Computed values

La2 S3 [R-3c] by HSE06 hybrid DFT -> calculated band gap 3.62 eV [measured: La2 S3 (phase not stated): band gap = 2.91 eV]
VGe2W3 [P4/mmm] by HSE06 hybrid DFT -> calculated band gap 0.00 eV
Ca2 Cl5 Rb1 [Immm], sheared by +3.6% between the [010] and [100] axes by DFT (PBEsol) -> calculated band gap 4.76 eV
Br1 Cs1 O4 [I4_1/amd] by HSE06 hybrid DFT -> calculated band gap 5.83 eV
Al1 Co1 Pt1 Ti1 [F-43m] by PBEsol+DMFT (remark: not the ground state) -> calculated band gap 0.00 eV
Ti3Fe2Zn [P4/mmm], at 7.5 GPa by rMS-RPBEl -> calculated band gap 0.00 eV
Ir2 Sm1 Sn2 [I4/mmm] by HSE06 hybrid DFT -> calculated band gap 0.00 eV
Ba2AlNbO6 [Fm-3m] by optB88-vdW -> calculated band gap 2.98 eV